Simulation summary

At the RPBE ΔSCF on r2SCAN+rVV10 geometries level, an Al atom (in AlCl2; bonded to 2 Cl, and to 3 Rh of the surface) of the adsorbed product of the step AlCl3 → AlCl2* + Cl* on clean Rh(111) (adsorbate coverage of 1.01 per nm²) (remark: its lab check passed, but had no case like this; its calibration, in a metal, may not carry over; the product may have lower forms) shows a core-level Al 2p3/2 binding energy (from the Fermi level, calibrated to one measured line) of 73.02 eV.

According to r2SCAN+rVV10, the reaction C8H17S* → C8H16 + SH* at a full inhibitor layer of 1-octanethiol (bound by OctSH → C8H17S* + ½ H2; 6.1 per nm²) on bare Cu(111) (1.48 nm² cell) (remark: this method missed its lab check on layers' densities and losses) has a reaction energy (to the separated products) of 2.15 eV.

At the ωB97M-V/SMD//B3LYP-D4 level, aqueous Si–N bond cleavage by HF at a SiF-NH corner site of the Si4(NH)6 cage model of silicon nitride (other corners H-terminated) (with 3 extra explicit water molecules and 1 M etchant, via an associative route) (remark: this method missed its lab check; ωB97M-V's Si-N barriers are far below those from measured etch rates) shows a Gibbs energy barrier at 25 °C (largest rise from the reactants or any minimum reached first) of 31.8 kJ/mol, a log10 of the Eyring rate per bond in s⁻¹ (25 °C, 1 mol/L of etchant) of 7.2 and a log10 of the second-order Eyring rate constant per bond in L mol⁻¹ s⁻¹ (25 °C, dilute limit) of 7.2.

According to r2SCAN-D4//ωB97X-D3(BJ), gaseous Nb(NtBu)⁺ (triplet, cation of: (tert-butylimido)niobium) (remark: the singlet is spin-contaminated, so the true gap is probably about twice this) has an electronic energy of the singlet relative to the triplet of 0.34 eV.

According to ωB97M-V/SMD//B3LYP-D4, the first transition state in the aqueous cleavage of the Si-Ge bond of SiH2(GeH3)-GeH3 (a cluster model of SiGe) by water (helped by ethylenediamine) (3 further explicit waters, etchant at 1 mol/L, associative path; at this point: Si-O forms) has a Si-Ge Wiberg bond order (bond to the leaving group) of 0.99, an intrinsic atomic orbital charge on the central Si of 0.36 e, an intrinsic atomic orbital charge on the leaving Ge of 0.21 e and a Si-O Wiberg bond order (forming bond) of 0.15.

At the LAK + Boltzmann transport with a constant mean free path level, Y3Ir (Pnma, #62) (r²SCAN meta-GGA geometry, axes labelled b, a, c from longest to shortest) (remark: the same calculation in r2SCAN missed its lab check; a component's sign depends on the scattering that is assumed) shows an ordinary weak-field Hall coefficient at 295 K (negative if electron-like) (field along a) of 2.13 ×10⁻¹⁰ m³/C, an ordinary weak-field Hall coefficient at 295 K (negative if electron-like) (field along b) of -3.10 ×10⁻¹⁰ m³/C, an ordinary weak-field Hall coefficient at 295 K (negative if electron-like) (field along c) of -3.09 ×10⁻¹⁰ m³/C and an ordinary weak-field Hall coefficient at 295 K (negative if electron-like) (averaged over directions) of -1.35 ×10⁻¹⁰ m³/C.

At the RPA@PBEsol//r2SCAN+rVV10 level, AlCl3 adsorbed on hydroxylated wurtzite ZnO(0001), with 5.6 bridging OH per nm² (coverage 0.92 per nm², intact) (remark: not checked against measurements; partly dissociated, with a bond stretched by over 18%; the slab has an unscreened polarization field; counts from the monomer, though the vapour can be largely dimers; at best metastable, as a reacted form is lower in r2SCAN+rVV10; a bond of the surface opens) shows an adsorption energy (negative if bound) of -3.65 eV.

According to r2SCAN-D4//ωB97X-D3(BJ), the gas-phase dissociative ionization e⁻ + Ti(C5Me5)(OMe)3 → Ti(OMe)3 + C5Me5⁺ + 2 e⁻ (remark: not checked against measurements) has a thermochemical threshold energy at 0 K of 9.57 eV.